Task: estimate the LDA result for MnP-type NiSi (Pnma, No. 62) (+2.4% biaxial strain parallel to (001), zero out-of-plane strain).
Answer: density of states within about 0.2 eV of the Fermi energy 0.257 states/eV per atom, energy difference ΔE with respect to the unstrained lattice 18.39 meV atom⁻¹ and average in-plane normal stress (+ tensile, − compressive) 10.08 GPa

Q: What does GGA-PBEsol give for cubic C4Hf3Nb (Pm-3m, No. 221)?
A: The density of states within about 0.2 eV of the Fermi energy is 0.202 states/eV per atom, the Voigt–Reuss–Hill shear modulus is 202.1 GPa, the Young's modulus E in the Hill approximation is 486.3 GPa, the elastic stiffness coefficient c11 is 583.6 GPa, the elastic stiffness coefficient c12 is 117.6 GPa and the elastic stiffness coefficient c44 is 183.8 GPa.

Task: estimate the GGA-PBE result for BaMoO3 (Pm-3m) (on the lattice of BaBiO3).
Answer: density of states within about 0.2 eV of the Fermi energy 0.613 states/eV per atom

Task: estimate the GGA-PBE result for trigonal CuInPd (P3m1, No. 156).
Answer: density of states within about 0.2 eV of the Fermi energy 0.377 states/eV per atom

Q: What does GGA-PBEsol give for trigonal NTa2 (P-3m1, No. 164) (-3.6% strain along [0001], no Poisson relaxation)?
A: The density of states within about 0.2 eV of the Fermi energy is 0.350 states/eV per atom, the mean magnitude of the group velocity on the Fermi surface is 6.886 10⁵ m/s, the energy difference ΔE with respect to the unstrained lattice is 26.77 meV atom⁻¹ and the tension-positive uniaxial stress is -18.69 GPa.

Q: What does LAK give for orthorhombic SiZr (Cmmm, No. 65)?
A: The density of states within about 0.2 eV of the Fermi energy is 0.387 states/eV per atom and the mean magnitude of the group velocity on the Fermi surface is 5.043 10⁵ m/s.

Task: estimate the revPBE result for an isolated sheet of Se3TeTiW (in-plane εxx = εyy = -0.75%).
Answer: density of states within about 0.2 eV of the Fermi energy 0.539 states/eV per atom

Q: What does r²SCAN give for orthorhombic CuGe3Te4 (Cmmm, No. 65) (pressure: 4 GPa)?
A: The density of states within about 0.2 eV of the Fermi energy is 0.353 states/eV per atom.

Task: estimate the revPBE result for tetragonal CoMnO5Sr2 (P4/mmm, No. 123) (+2.4% uniaxial deformation along [001]).
Answer: density of states within about 0.2 eV of the Fermi energy 0.657 states/eV per atom, spin polarization near EF -73.68 %, largest local magnetic moment (spin contribution) 3.166 μ_B, energy difference ΔE with respect to the unstrained lattice 4.241 meV atom⁻¹ and tension-positive uniaxial stress 4.089 GPa

Q: What does GGA-PBE give for monoclinic B4CoNdNi2 (Pm, No. 6)?
A: The density of states within about 0.2 eV of the Fermi energy is 0.786 states/eV per atom, the spin polarization near EF is 30.38 % and the largest local magnetic moment (spin contribution) is 2.850 μ_B.

Q: What does PBE+D3(BJ) give for Al2B2N3As (R3m)?
A: The density of states within about 0.2 eV of the Fermi energy is 0.098 states/eV per atom.

Task: estimate the GGA-PBE result for orthorhombic N3NbTaZr (Imm2, No. 44) (-0.5% uniaxial deformation along [100]).
Answer: density of states within about 0.2 eV of the Fermi energy 0.378 states/eV per atom, energy difference ΔE with respect to the unstrained lattice 0.303 meV atom⁻¹ and tension-positive uniaxial stress -1.778 GPa

Task: estimate the r²SCAN result for TaTiWMo (Pmmn) (+3% uniaxial strain along [100]).
Answer: density of states within about 0.2 eV of the Fermi energy 0.938 states/eV per atom, energy difference ΔE with respect to the unstrained lattice 8.318 meV atom⁻¹ and tension-positive uniaxial stress 5.838 GPa

Q: What does GGA-PBEsol give for Nb2W (Fmmm)?
A: The density of states within about 0.2 eV of the Fermi energy is 0.897 states/eV per atom and the mean magnitude of the group velocity on the Fermi surface is 5.730 10⁵ m/s.

Q: What does rSCAN give for monoclinic CoFePt (C2/m, No. 12) (+3% biaxial strain parallel to (100), zero out-of-plane strain)?
A: The density of states within about 0.2 eV of the Fermi energy is 0.768 states/eV per atom, the spin polarization near EF is -63.48 % and the largest local magnetic moment (spin contribution) is 3.108 μ_B.

Task: estimate the GGA-PBE result for tetragonal CrN2Ti (P4/mmm, No. 123) (-3% strain along [001], no Poisson relaxation).
Answer: density of states within about 0.2 eV of the Fermi energy 0.345 states/eV per atom, mean magnitude of the group velocity on the Fermi surface 5.260 10⁵ m/s, spin polarization near EF -10.88 %, largest local magnetic moment (spin contribution) 2.241 μ_B, energy difference ΔE with respect to the unstrained lattice 18.61 meV atom⁻¹ and tension-positive uniaxial stress -21.50 GPa